Simulation summary

At the Meep, on r2SCAN level, hexagonal DyCuGe [P6₃mc, No. 186] shows a WGP ER (λ = 193 nm) of 18.5 dB and a wire-grid polarizer transmittance at 193 nm of 30 %.
At the r²SCAN level, the (100) surface of AgAuZn2 [Fm-3m] shows a surface energy of 1.0 J m-2.
At the r²SCAN level, a (201̄)-oriented surface of monoclinic Hf₃CoGe₃ [C2/m, No. 12] (no spin) shows a WF of 3.5 eV.
According to HSE06, with a core hole, monoclinic Rb₂CeO₃ [C2/m, No. 12] has a spread of O 1s binding energies across sites (HSE06) of 0.01 eV.
According to an optimally tuned hybrid with spin-orbit coupling, wolframite-type InNbO₄ has a calculated E_gap of 5.3 eV.
At the an optimally tuned hybrid (PBE-based, with a spin-orbit correction) level, tetragonal Ag₂BeSnSe₄ [I4̄, No. 82] shows an excess of the minimum direct energy gap over Eg as predicted by the optimally tuned hybrid of 0.00 eV.
According to HSE, monoclinic Ba₄Ga₂O₇ [P2₁/c, No. 14] has a calculated direct band gap of 4.97 eV, a calculated band gap in the presence of spin-orbit coupling of 4.96 eV, a mass per unit volume of 5.76 g/cm3 and an energy relative to the most stable decomposition products of -29 meV atom⁻¹.
At the r²SCAN level, Heusler Rh₂CuSn [Fm3̄m, No. 225] shows an electrical resistivity at 300 K of 5 μΩ-cm.
At the r²SCAN level, tetragonal Zn₂GeSiP₄ [I4̄, No. 82] shows an a-axis lattice thermal conductivity at 300 K (r2SCAN, phonon BTE) of 31.36 W/(m K), a BTE-calculated b-direction phonon thermal conductivity κph at 300 K in r2SCAN of 31.36 W/(m K), a r2SCAN BTE lattice thermal conductivity along c at 300 K of 29.34 W/(m K), a phonon MFP at 50% of cumulative κL at 300 K from the Boltzmann transport equation with r2SCAN of 641.2 nm, a lattice contribution to the thermal conductivity at 300 K (directional average, single isotope per element, r2SCAN + BTE) of 31.93 W/(m K) and a proportion of heat-carrying phonon scattering due to four-phonon interactions in an r2SCAN BTE calculation at 300 K of 6.0 %.
According to vdW-DF3-opt2, rhombohedral PbSnTeSe [R3m, No. 160] has a mass per unit volume of 7.21 g/cm3 and an energy relative to the most stable decomposition products of 13 meV atom⁻¹.
According to r2SCAN+rVV10, orthorhombic Y₂CuTe [Cmcm, No. 63] has a mass per unit volume of 6.08 g/cm3, an energy relative to the most stable decomposition products of 45 meV atom⁻¹, a crystal binding energy relative to isolated atoms of 4.71 eV/atom and a DOS at the Fermi level of 0.45 per eV per atom.
According to r²SCAN, tetragonal ScPdBC [P4/nmm, No. 129] has a mean interband contribution to Im ε between 800 and 2500 nm of 23.8, a spectrally averaged (700–1350 nm) volume-normalised absorption of a small nanosphere in water of 8.0 μm² per μm³ and a spectrally averaged (400–700 nm) volume-normalised absorption of a small nanosphere in water of 11.9 μm² per μm³.